DFT results

Calculations on a C vacancy near the interface of SiO2 on the polar faces of 4H-SiC (model 3) (3.2 Å into the 4H-SiC from interface 2, the C face, (000-1), of 4H-SiC against SiO2, at a site bonded to 4 Si) with HISS (remark: one site in one model; a metastable level in HSE06; a nearby site is lower; a lower state of another sort isn't counted; includes a wider rearrangement of the stack; involves a charge that breaks a bond of the interface's own; the same calculation in HSE06 missed its lab check) yield a thermodynamic transition level ε(+1/0) relative to the 4H-SiC valence band maximum of 1.22 eV.